Calculated properties

methylated amorphous SiO2 (a model of SiOCH), with 2.8 Si-CH3 and 1.4 OH per nm², carrying the product of O-H* + MoOF4 → O-MoOF3* + HF, reaction MoOF3* + H2 → MoHF3(OH)*, 1.45 nm² cell by rev-vdW-DF2//r2SCAN+rVV10 (remark: not checked against measurements; one patch of a glass that a learned potential made; the adsorbed and transition states count from slightly different forms of the surface; the reference surface relaxed to a lower form; the slab may have a lower form) → E$_{TS}$ − E$_{IS}$, with the adsorbed state as initial state (IS) 2.15 eV
(001)-oriented Si with an otherwise Cl-saturated 2×1 surface reconstruction, reaction AlCl3(g) → AlCl2* + Cl* (dissociative adsorption) at the two atoms of one dimer (bare Si and bare Si), 2.36 nm² cell by rev-vdW-DF2//r2SCAN+rVV10 (remark: r2SCAN+rVV10 missed its lab check on barriers) → E(TS) − E(adsorbed reactants) 0.10 eV, transition-state energy relative to the separated reactants -1.73 eV, E$_{a}$,rev 0.11 eV